[r2SCAN meta-GGA] ScCuS2O8 [C2/m] (remark: doubtful): hole effective mass mh* harmonically averaged over directions = 7.978 m_0